Computed values

* atomic F adsorbed on chlorinated α-Al2O3(0001), with 5.1 terminal Cl and 5.1 bridging OH per nm², areal density of adsorbates: 0.73 nm⁻²: HSE06-D3//r²SCAN+rVV10 (remark: not checked against measurements; distant slab atoms move, so it may depend on the cell's size; at best metastable, as a reacted form is lower in r2SCAN+rVV10) adsorption energy (negative if bound) -1.75 eV, adsorption energy (against half a free F2 molecule) -0.98 eV
* H2 adsorbed on Ru(0001) precovered with 1.3 (Cp) per nm², 1.59 nm² cell: r²SCAN+rVV10//rev-vdW-DF2 (remark: the same calculation in rev-vdW-DF2 missed its lab check on clean surfaces) adsorption energy (negative if bound) -0.65 eV